| crystal | symmetry | system | functional | remark | work function [eV] |
|---|---|---|---|---|---|
| ZrCuP₂(100) surface | P4/nmm | 8.9 Å thick layer | DFT (LDA) | - | 4.80 |
| Nb5V | C2/m | (100) surface, 4.8 Å film | DFT-PBEsol | - | 3.76 |
| Cu₂NiPd(101̄0) surface | R3̄m | 4.5 Å thick layer | DFT-HSE06 | doubtful | 4.49 |
| VTi₂Si₂Ge(010) surface | Cmmm | 6.4 Å thick layer | optB88-vdW | - | 3.65 |
| VCr | Imma | (110) surface, 9.4 Å film | DFT-PBEsol | - | 4.11 |
| Ti₂ScSb(001) surface | Cmcm | 8.0 Å thick layer | DFT-r2SCAN | - | 3.92 |
| Pd₅Rh(101) surface | P4/mmm | 10.6 Å thick layer | DFT-r2SCAN | - | 4.81 |
| RhPtLaGe₂ | - | (100)-oriented slab, ca. 8 Å thick, in the ordered crystal's own setting, outermost Pt sites occupied by Ir | N12 | - | 3.58 |